DFT results

| formula | case | method | remark | Al 2p BE vs. amorphous InGaZnO4 VBM (calibrated to one measured line) [eV] |
|---|---|---|---|---|
| a-SiO2/a-InGaZnO4 stack (model 2) | added Al atom (bonded to 4 O at 1.74 to 1.84 Å; 6.5 Å into the amorphous InGaZnO4 from the other interface) at Al on Ga's site with added H (charge +1; 6.3 Å into the amorphous InGaZnO4 from the interface) in a stack | r2SCAN ΔSCF on HSE06 geometries | atoms' shifts narrowly missed their lab check; one small model of the interface; includes a wider rearrangement of the stack | 72.10 |